Calculated properties

tetragonal Y6Pd2LiHg3 (I4mm)
functional: LDA
formation enthalpy: -0.70 eV per atom

tetragonal LaCuZnGa2 (I-4m2)
functional: OFR2
formation enthalpy: -0.53 eV per atom